Simulation summary

Calculations on PtRh₅ (P-62m) with r²SCAN yield an enthalpy of formation of 0.05 eV per atom.